Calculated properties

With GGA-PBE, we obtain for zinc-blende boron antimonide(110) (5.6 Å film) a surface energy per unit area of 1.21 J/m^2. As measured, Ta2O5 (phase not stated) has an electron affinity of 3.3 eV. Calculations on the (010) surface of Ta2O5 (space group Cmmm) (19.5 Å film) with GGA-PBE yield a conduction band minimum below the vacuum level of 4.58 eV. Calculations on InGaSeTe (space group P3m1) with LDA yield a lowest ω_opt(Γ) (< 0 if imaginary) of 18.48 1/cm. With MACE-MPA-0 (machine-learned potential), we obtain for Cl(Se) in germanium(IV) selenide (space group I-42d) (1 in 16) an energy of substitution of -0.51 eV. Calculations on Ag2CuSn(010) (space group P21/m) (4.6 Å film) with rev-vdW-DF2 yield an electron work function of 4.54 eV. Calculations on N substituting for O in calcite-type ScBO3 (space group R-3c) (8.33% N) with AM05 yield a total spin magnetic moment of the cell of 1 Bohr magnetons and a max. atomic spin moment m_s of 0.525 Bohr magnetons. Calculations on NaCl-type chromium(II) telluride(001) (8.6 Å film) with r2SCAN+rVV10 yield a total magnetic moment per atom of 2.00 μB per atom. With TPSS, we obtain for InGa2P2Sb (space group P3m1) (remark: doubtful) a density of states within about 0.4 eV of the Fermi energy of 0.141 states/eV per atom.